Simulation summary

## hexagonal LiO (P63/mmc), Ca substituting for Li (site 1 of 2), 1 in 36
r²SCAN results
substitutional energy: 0.48 eV

## BaCa2Mg2Sn2 (R-3m), (10-11) surface, 4.3 Å film
PBEsol results
γ_surf: 0.80 J/m2

## tetragonal Ca5Au4Ge (P4/mmm, no. 123)
PBEsol results
electronic DOS in a window of about ±0.2 eV centered on the Fermi energy: 0.568 states/eV per atom

## rock-salt AgCl, (001)-oriented surface, thickness t = 16.3 Å
r²SCAN results
γ_surf: 0.23 J/m2